compound & symmetry & theory & result \\
\hline
intermetallic La$_2$PtAu & #11 & r²SCAN & ⟨q$_{Bader}$⟩(La) 1.50 e; ⟨q$_{Bader}$⟩(Pt) -1.65 e; ⟨q$_{Bader}$⟩(Au) -1.35 e \\
GaGeF$_5$ & #71 & r²SCAN & ⟨q$_{Bader}$⟩(Ga) 2.22 e; ⟨q$_{Bader}$⟩(Ge) 1.62 e; ⟨q$_{Bader}$⟩(F) -0.77 e \\
Ba$_8$SbAs$_3$Br$_4$ & #166 & r2SCAN+rVV10 & ⟨q$_{Bader}$⟩(Ba) 1.36 e; ⟨q$_{Bader}$⟩(Sb) -1.82 e; ⟨q$_{Bader}$⟩(As) -1.88 e; ⟨q$_{Bader}$⟩(Br) -0.86 e \\
Ta$_4$Ga$_2$N (tantalum gallium nitride) & #55 & r²SCAN & ⟨q$_{Bader}$⟩(Ta) 0.78 e; ⟨q$_{Bader}$⟩(Ga) -0.63 e; ⟨q$_{Bader}$⟩(N) -1.85 e \\